| Compound | Symmetry | Functional | Mean distance d_avg of the 10 nearest atoms from the Co site [angstrom] |
|---|---|---|---|
| PtCo7Ge7Si | Cm | DFT-PBEsol | 2.554 |